Calculated properties

Calculations on the reaction N-H* + HfCp2Cl2 → N-Hf(C5H5)Cl2* + CpH (HfCp2Cl2 = dichlorobis(cyclopentadienyl)hafnium) on amorphous Si3N4 with 4.3 NH2 and 4.3 NH per nm² (1.16 nm² cell) with r2SCAN+rVV10 (remark: one patch of a glass that a learned potential made; the slab has a lower form) yield a Bader net atomic charge of the reacting H at the saddle point of 0.32 e and a Bader net atomic charge of the reacting Hf at the saddle point of 2.37 e. With r2SCAN+rVV10//rev-vdW-DF2, we obtain for the reaction CH2C(C)CH2* → CH2C(C)CH* + H* on Ru(10-15) (remark: the same calculation in rev-vdW-DF2 missed its lab check) an activation energy (E$_a$) relative to the adsorbed reactant state of 1.24 eV.